Calculated properties

LiZrNi2H5 [P4/mmm] by DFT (PBEsol) -> density 5.18 g/cm³, states at Fermi level 0.28 per eV per atom
inverse perovskite Ca3SnO by r2SCAN meta-GGA -> formation energy -1.8 eV/atom
Tl2FeCl5 [Cmcm] by r2SCAN+U+rVV10 -> volume 28 Å³/atom
Lu2Cr3O12 [R32], without spin polarization by r2SCAN+U -> density 3.63 g/cm³
LiTiIrSn [F-43m] by r2SCAN meta-GGA -> volume 15 Å³/atom
NiAs-type nickel antimonide by r2SCAN+rVV10 -> formation energy -0.3 eV/atom [lab value: formation enthalpy = -66.2 kJ/mol (NiAs type, 298 K)]
RbLiSi2O5 [Cc] by r2SCAN meta-GGA -> calculated least direct gap 4.66 eV
MgMnSe2 [P222_1] by HSE06 hybrid DFT -> calculated band gap 2.9 eV
Mn2Pd5Ge [P4/mmm] by DFT (PBE) -> largest atomic moment 4.13 μB, magnetisation 0.01 T, size of the spin polarisation at Fermi level 16 %, lead of parallel spins over the best other order -20 meV per magnetic atom
CsTlSiO4 [Cc] by DFT (PBE) -> formation energy -1.8 eV/atom
CsMgI3 [Pm-3m] by r2SCAN+rVV10 -> density 4.55 g/cm³, energy above competing phases 44 meV/atom, cohesive energy 2.82 eV/atom
matlockite-type strontium fluorochloride [P4/nmm] by r2SCAN0 -> formation energy -3.7 eV/atom